Compound & Symmetry & Case & Theory & Remark & Apparent c-axis diffusion activation energy at 300 °C, Mo antisite–vacancy complex mechanism, formation plus migration [eV] & c-axis effective activation energy for diffusion mediated by Mo interstitials at 300 °C, E$_f$ + E$_m$ [eV] \\
\hline
Al$_8$Mo$_3$ & C2/m & 0.2 at.% excess Mo, cell with β = 101° & r²SCAN + dilute-defect thermodynamics & this method missed its lab check on diffusion in compounds; a lower path may exist & 2.88 & 5.25 \\